First-principles data

formula  space group  functional  Hill shear modulus [GPa]  E_Hill [GPa]  elastic stiffness coefficient c11 [GPa]  elastic stiffness coefficient c12 [GPa]  elastic stiffness coefficient c13 [GPa]  elastic stiffness coefficient c33 [GPa]
MgCdZn2O4  P-42m  PET-MAD-S 1.6+D3(BJ) (machine-learned potential)  32.42  89.92  154.7  123.0  122.3  148.2